When a Mg dopant on a Si site in Ni₂Si [Pnma, No. 62] is calculated with r2SCAN meta-GGA, the q_Bader(Mg) is 1.59 e, the Mg magnetic moment is 0 μ_B, the defect relaxation volume is 4.0 Å³, the shortest Mg-Ni interatomic distance is 2.41 Å and the shortest Mg-Si interatomic distance is 3.00 Å.

We ran RPBE//r²SCAN+rVV10 on the reaction Hf* + F* + Hhfac(g) → Hf(hfac)* + HF(g) at a top Hf atom (originally bonded to 6 F; already out on the surface, 6.3 Å from its lattice site) on fluorinated monoclinic HfO2(-111), with 18.3 F per nm² (in a rebuilt form of the surface, 1.31 nm² cell) (remark: not checked against measurements; the surface has many rebuilt forms, and lower ones may exist; the surface is metastable, as it has a lower form) and found that its reaction energy of the ligand's uptake is 1.41 eV.

We ran r²SCAN+rVV10 on the reaction TiCl3* → TiCl2* + Cl* (further dissociation; following TiCl4 → TiCl3* + Cl*; the grafted Ti is bonded to one N of the surface) on unpassivated TiN(100) surface (1.16 nm² cell) (remark: not checked against measurements) and found that its energy of reaction is 0.90 eV and its reaction energy for forming the product at the most favourable site found is 0.71 eV.

We ran r2SCAN meta-GGA on Ge on C's site next to interstitial C in C [Fd-3m] (charge -1, Cs symmetry, local vibrational mode: the highest of 5 found about its light atoms, mainly a stretch of C-C) (remark: the defect has a further local mode, which wasn't calculated) and found that its ¹²C→¹³C isotope shift of the harmonic frequency for the defect's C atom is -37.3 1/cm and its Δω_harm (¹²C→¹³C, one C at 1.32 Å from defect C) is -29.0 1/cm.

When the reaction [Bi(C₆H₆O₇)(H₂O)₅]⁺ ⇌ [Bi(C₆H₅O₇)(H₂O)₄] + H₂O + H⁺ in aqueous solution (ligand, in any protonation state: citrate) is calculated with LC-ωPBE-D3(BJ)/SMD//B3LYP-D4 with no outer waters and a literature proton hydration energy (remark: the same calculation in ωB97M-V/SMD missed its lab check; the method's mean absolute error on like measurements is 4.1 log units), the acidity constant pK_a at 25 °C is -2.9.

When NaCl [Fm3̄m, No. 225] (in tension along [110], other stresses relaxed) is calculated with r2SCAN meta-GGA, the transverse strain ε⊥ orthogonal to [001] and the load under an applied tensile strain of 1% is -0.4 %, the transverse strain ε⊥ orthogonal to [001] and the load under an applied tensile strain of 2.5% is -0.9 %, the transverse strain ε⊥ orthogonal to [001] and the load under an applied tensile strain of 5% is -1.7 %, the transverse strain ε⊥ orthogonal to [001] and the load under an applied tensile strain of 7.5% is -2.5 %, the transverse strain ε⊥ orthogonal to [001] and the load under an applied tensile strain of 10% is -3.2 % and the transverse strain ε⊥ orthogonal to [001] and the load under an applied tensile strain of 12.5% is -3.5 %.

We ran transition-state theory on rev-vdW-DF2//r²SCAN+rVV10 on the etch step (*Ge)2(*GeH)Ge(OH) + H2O(g) → (*Ge)(*GeH)Ge(OH)2 + *GeH (H2O breaking the Ge-Ge back bond) on Ge(100)-(2×1), with one OH and one H on each dimer, and every OH on the same side of the row (at the Ge that starts bonded to O at 1.80, Ge at 2.44, Ge at 2.45 and Ge at 2.52 Å, whose 2.45 Å bond breaks, 1.28 nm² cell) (remark: r2SCAN+rVV10 missed its lab check on barriers) and found that its log base 10 of the number of barrier crossings per second per open site from the gas at 250 °C and 1 Torr is -5.8, its log base 10 of the number of barrier crossings per second per open site from the gas at 600 °C and 1 Torr is -2.5, its log10 of the elementary-step rate constant in s⁻¹ from the adsorbed state at T = 25 °C is -12.2, its log10 of the elementary-step rate constant in s⁻¹ from the adsorbed state at T = 250 °C is -1.7 and its log10 of the elementary-step rate constant in s⁻¹ from the adsorbed state at T = 600 °C is 3.9.

When adsorbed MoF₅ reacting with adsorbed Si to give adsorbed MoF₄ plus adsorbed SiF on the Si-terminated (112) surface of tetragonal MoSi₂ precovered with 16.9 Si per nm² (1.24 nm² cell) is calculated with rev-vdW-DF2 (remark: the layer has a lower arrangement that the search missed; the surface itself rearranges; the layer rearranges into a lower form than its reference), the r(Mo···F) of the scissile bond in the transition structure is 3.20 Å, the F-Si bond length in the transition state (forming bond) is 2.30 Å, the ν_imag of the transition state (magnitude, slab frozen) is 159 1/cm, the transition-state net Bader charge of the adsorbate is -1.66 e and the ZPE difference between transition state and initial state is -0.02 eV.

We ran DFT (PBEsol) on Cr adatom at a close-packed Au(100) step and found that its adsorption energy difference between the foot of the step and the terrace (step minus terrace, negative if the step is favored) is -0.306 eV.

When the ligand transfer F* + BCl3 → Cl* + BFCl2, which hands Cl to a top Al atom (originally bonded to 5 F; already with 1 Cl in place of as many F) on α-AlF3(01-12) at its fivefold site (1.92 nm² cell) is calculated with ωB97M-V//r²SCAN+rVV10 (remark: not checked against measurements; other bonds change too), the ΔE_ads before reaction (negative if bound) is -0.86 eV.

We ran transition-state theory on RPBE//r²SCAN+rVV10 on the reaction O-VO(OiPr)2* + H2O → O-VO(OH)(OiPr)* + iPrOH (co-reactant's ligand exchange; following O-H* + VO(OiPr)3 → O-VO(OiPr)2* + iPrOH; the grafted V is bonded to one O of the surface) on hydroxylated α-cristobalite SiO₂(101) with 4.9 single silanols per nm² (1.63 nm² cell) (remark: r2SCAN+rVV10 missed its lab check on barriers; the reference surface relaxed to a lower form) and found that its decadic logarithm of the rate per available site in 1/s, from the gas phase over the barrier, at 1 Torr and 100 °C is -9.5, its decadic logarithm of the rate per available site in 1/s, from the gas phase over the barrier, at 1 Torr and 200 °C is -7.4, its decadic logarithm of the rate per available site in 1/s, from the gas phase over the barrier, at 1 Torr and 300 °C is -6.0, its decadic logarithm of the rate per available site in 1/s, from the gas phase over the barrier, at 1 Torr and 400 °C is -5.0, its log10 k_ads→TS (k in s⁻¹) at 100 °C is -2.4 and its log10 k_ads→TS (k in s⁻¹) at 200 °C is 0.5.

When Zr adatom at a close-packed Pt(100) step is calculated with DFT (PBEsol) (remark: the same calculation in r2SCAN+rVV10 missed its lab check on metal adatoms; the adatom is metastable, as it's lower once it enters or rearranges the surface), the ΔE_ads at the bottom of the step, from the free atom (negative for exothermic adsorption) is -10.100 eV.